[PBE+U] Cs4K2Mn2O7 (P21/c): lattice parameter a = 7.238 angstrom, lattice parameter b = 9.489 angstrom, lattice constant c = 12.24 angstrom, conventional unit-cell parameter β = 126.1 °
[GFN1-xTB (tight binding)] AgCuCl2 (R-3m) (remark: without LO-TO splitting): highest phonon wavenumber at q = 0 (without LO–TO splitting) = 245 1/cm
[PBE] ordered Mg₀.₅Cd₀.₂₅Zn₀.₂₅O (P4/mmm, no. 123), (100) in-plane biaxial strain of -1%: lattice constant c = 4.411 angstrom, volumetric mass density = 5.509 g cm⁻³, average nearest-neighbor distance ⟨dNN⟩ = 2.205 angstrom, shortest O–neighbor distance in the first coordination shell = 2.205 angstrom, distance from oxygen to the furthest atom in its first coordination sphere = 2.250 angstrom, relative change in the (100) interplanar spacing = 0.992 %
[PBEsol+D3(BJ)] Al₃As₂Sb (P3m1, no. 156), +1.5% biaxial strain in (101̄0), no Poisson relaxation: conduction-band effective mass = 0.08 m_e
[LDA] ScTaO₄ (scandium tantalate) (P4̄m2, no. 115): frequency of the lowest Γ-point optical mode (negative values denote imaginary frequencies) = -113.6 1/cm
[PBEsol] ZrHf₅N₆ (P2/m, no. 10): lattice parameter a = 5.512 angstrom, lattice parameter b = 3.184 angstrom, lattice constant c = 7.795 angstrom, volumetric mass density = 12.96 g cm⁻³, average nearest-neighbor distance ⟨dNN⟩ = 2.235 angstrom, conventional unit-cell parameter β = 90.05 °
[r2SCAN] MoAlN₂ (P3̄m1, no. 164), at the lattice parameters of VMoN₂ (remark: without LO-TO splitting): highest phonon wavenumber at q = 0 (without LO–TO splitting) = 709 1/cm
[PBEsol] ZnV₂O₆ (zinc metavanadate) (C2, no. 5), (001) in-plane biaxial strain of +1.5%: lattice parameter b = 3.660 angstrom, lattice constant c = 6.678 angstrom, average nearest-neighbor distance ⟨dNN⟩ = 1.737 angstrom, shortest Zn–neighbor distance in the first coordination shell = 1.914 angstrom
[MACE-MPA-0+D3(BJ) (machine-learned potential)] BaSrTi2O6 (P4/mmm): formation enthalpy = -3.4 eV/atom
[PBE+D3(BJ)] Be2Cd2HgSe5 (P3m1) (remark: doubtful: it includes the strain energy of another functional's geometry): formation enthalpy = -0.4 eV/atom
[PBEsol] ordered Ga₀.₇₅Al₀.₂₅N (Pm, no. 6), (001) in-plane biaxial strain of -1%: distance from gallium to the furthest atom in its first coordination sphere = 1.953 angstrom, relative change in the (001) interplanar spacing = 0.651 %
[PBEsol] Hg₃BeS₃Te (Pmm2, no. 25): formation enthalpy = -0.1 eV/atom